DFT results

1. tetragonal TiTaCo2Al4 in P4mm, vanadium dopant on a tantalum site, 1 in every 4 substituted: rev-vdW-DF2 (remark: doubtful: it includes the strain energy of another functional's geometry) ΔE_sub 0.16 eV
2. chalcopyrite CuGaTe2 in I-42d, molybdenum dopant on a copper site (Mo_{Cu}), 1 in every 16 substituted: hybrid DFT (HSE06) (remark: doubtful: it includes the strain energy of another functional's geometry) ΔE_sub 3.82 eV
3. TaMo2 in I4/mmm, Fe substituting for Mo, 1 in 18: hybrid DFT (HSE06) ΔE_sub 1.34 eV
4. triclinic Cr3AgO8 in P-1, molybdenum dopant on a chromium site (Mo_{Cr}) (6-fold site), 1 in every 9 substituted: DFT (r2SCAN) ΔE_sub 0.89 eV
5. orthorhombic Ga6P2As3Sb in Pmm2, magnesium dopant on a gallium site (Mg_{Ga}) (site 1 of 4), 1 in every 12 substituted: DFT (r2SCAN) (remark: doubtful) ΔE_sub 0.32 eV
6. MgCo2V2O8 in C2/m, Sn substituting for V, 1 in 4: DFT (r2SCAN) ΔE_sub 4.60 eV
7. monoclinic Ga2AlN3 in Cc, cadmium dopant on an aluminum site (Cd_{Al}), 1 in every 6 substituted: DFT (r2SCAN) ΔE_sub 6.18 eV
8. orthorhombic ordered In0.5Ga1.5NAs in Cmm2, carbon dopant on a nitrogen site (C_{N}), 1 in every 8 substituted: DFT (r2SCAN) ΔE_sub 1.39 eV